Computed values

1. manganese hexafluorozirconate [R-3, No. 148]: r2SCAN+U average QTAIM charge of Mn 1.70 e, average QTAIM charge of Zr 2.90 e, average QTAIM charge of F -0.77 e
2. Co<sub>5</sub>FeO<sub>12</sub> [C2/m, No. 12]: r2SCAN+U+rVV10 average QTAIM charge of Co 1.65 e, average QTAIM charge of Fe 1.99 e, average QTAIM charge of O -0.85 e
3. rutile-type manganese difluoride: r2SCAN+U average QTAIM charge of Mn 1.66 e, average QTAIM charge of F -0.83 e
4. Rh<sub>5</sub>Pt<sub>6</sub>Cu [Immm, No. 71]: r²SCAN average QTAIM charge of Rh 0.19 e, average QTAIM charge of Pt -0.23 e, average QTAIM charge of Cu 0.41 e
5. BaSiB2Se6 [P1]: r²SCAN average QTAIM charge of Ba 1.52 e, average QTAIM charge of Si 2.16 e, average QTAIM charge of B 0.80 e, average QTAIM charge of Se -0.88 e
6. BaIrCuZn [R3m]: r²SCAN average QTAIM charge of Ba 1.23 e, average QTAIM charge of Ir -1.24 e, average QTAIM charge of Cu -0.15 e, average QTAIM charge of Zn 0.16 e
7. CoRuZnGe [F-43m, No. 216]: r²SCAN average QTAIM charge of Co 0.00 e, average QTAIM charge of Ru -0.60 e, average QTAIM charge of Zn 0.41 e, average QTAIM charge of Ge 0.18 e
8. Sr<sub>3</sub>Pt<sub>2</sub> [R-3, No. 148]: r²SCAN average QTAIM charge of Sr 1.23 e, average QTAIM charge of Pt -1.83 e
9. La<sub>6</sub>Sb<sub>3</sub>Se<sub>2</sub>S [C2/m, No. 12]: r2SCAN+rVV10 average QTAIM charge of La 1.58 e, average QTAIM charge of Sb -1.67 e, average QTAIM charge of Se -1.46 e, average QTAIM charge of S -1.54 e
10. Tl<sub>5</sub>YBr<sub>8</sub> [P1, No. 1]: r2SCAN+rVV10 average QTAIM charge of Tl 0.68 e, average QTAIM charge of Y 2.11 e, average QTAIM charge of Br -0.69 e
11. Sc2PdZn16 [R3m]: r²SCAN average QTAIM charge of Sc 1.54 e, average QTAIM charge of Pd -0.75 e, average QTAIM charge of Zn -0.15 e
12. Ba<sub>3</sub>IrN<sub>3</sub> [P6<sub>3</sub>/m, No. 176]: r²SCAN average QTAIM charge of Ba 1.25 e, average QTAIM charge of Ir 0.51 e, average QTAIM charge of N -1.37 e
13. ScRh<sub>2</sub>Ga [Fm-3m, No. 225]: r²SCAN average QTAIM charge of Sc 1.57 e, average QTAIM charge of Rh -0.95 e, average QTAIM charge of Ga 0.33 e
14. Sc<sub>4</sub>Ni<sub>3</sub>Zn [P4/mmm, No. 123]: r²SCAN average QTAIM charge of Sc 1.48 e, average QTAIM charge of Ni -1.57 e, average QTAIM charge of Zn -1.21 e
15. Sr<sub>6</sub>YCr(BO<sub>3</sub>)<sub>6</sub> [R-3, No. 148]: r2SCAN+U average QTAIM charge of Sr 1.66 e, average QTAIM charge of Y 2.29 e, average QTAIM charge of Cr 1.92 e, average QTAIM charge of B 2.39 e, average QTAIM charge of O -1.58 e
16. Na<sub>4</sub>SeS [I4<sub>1</sub>/amd, No. 141]: r2SCAN+rVV10 average QTAIM charge of Na 0.83 e, average QTAIM charge of Se -1.64 e, average QTAIM charge of S -1.66 e